GGA-PBE predicts that AuPdSn2 (P-3m1) has a mean atomic volume of 22.0 Å³/atom. SevenNet-l3i5 (machine-learned potential) predicts that zinc substituting for gallium (Zn(Ga)) in Al3GaPAs3 (R3m) (1 in 4) has a substitutional energy of 0.24 eV. HSE06@PBE predicts that a (010)-oriented CdMg2O3 surface (Immm) (8.9 Å film) has a calculated Eg^dir of 3.361 eV. HSE06@PBE predicts that the (001) surface of rock-salt SrO (Fm-3m) (15.4 Å film) has an electron affinity of 1.00 eV. As measured, SrO (Fm-3m) has an electron affinity of 1 eV. TPSS gives Y2Al3In3N8 (R-3m) an average electron effective mass of 0.44 m_e. HSE06@PBE gives a (11-20)-oriented Al2PAs surface (R3m) (7.9 Å film) an electron affinity of 3.95 eV. SevenNet-0 (machine-learned potential) gives ScZnInO4 (R3m) (remark: without LO-TO splitting) a maximum zone-center phonon frequency (no LO-TO splitting) of 585 cm⁻¹. GGA-PBEsol gives a (11-20)-oriented AlInMgO4 surface (R3m) (6.6 Å film) an ionisation energy of 5.91 eV. GGA-PBE gives VTiSi4 (P2/c) a calculated electronic band gap of 0.00 eV. GGA-PBE gives Co3Ge2 (P-6m2) a density of electronic states g(E) within roughly 0.2 eV on either side of the Fermi level of 0.853 states/eV per atom, a spin polarization near EF of -26.44 % and a max. atomic spin moment ms of 0.820 Bohr magnetons. r²SCAN gives TaO2 (I41/amd) a density of electronic states g(E) within roughly 0.2 eV on either side of the Fermi level of 0.213 states/eV per atom. GGA-PBE gives a neutral phosphorus-site vacancy (V(P)) in Al4As2PSb (Pm) (32-atom cell, from the pure elements) an energy of formation of 4.00 eV. PBE+D2 gives a (11-20)-oriented Al2CS surface (R3m) (3.5 Å film) an electron affinity of 3.05 eV. MS2 predicts that a (110)-oriented cubic SnTe surface (11.3 Å film) has a calculated electronic band gap of 0.00 eV. Measurements on bulk SnTe (Fm-3m) find a band gap of 0.3 eV (0 K). DFT-LDA gives tin substituting for aluminum (Sn(Al)) (site 1 of 5) in Al5GaSb6 (P3m1) (1 in 15) (remark: doubtful) a substitutional energy of 0.97 eV. GGA-PBEsol predicts that ZrMg4GeO8 (I-4) has an average ε∞ of 3.175, a directionally averaged long-wavelength refractive index of 1.782 and a signed birefringence (nε − nω) of -0.014.